How well do first-principles methods describe Ruddlesden–Popper Cs2SnI2Cl2?

Band gap
- calculated, HSEsol: 1.90 eV
- calculated, r²SCAN+rVV10: 1.64 eV
- calculated, DD-r²SCANH with spin-orbit coupling: 2.62 eV
- calculated, HSE06 with spin-orbit coupling: 1.84 eV
- calculated, HSE06: 2.02 eV
- calculated, an optimally tuned hybrid with spin-orbit coupling: 2.80 eV
- calculated, vdW-DF-cx: 1.44 eV
- calculated, DD-RSH-CAM with spin-orbit coupling: 2.54 eV
- measured: 2.62 eV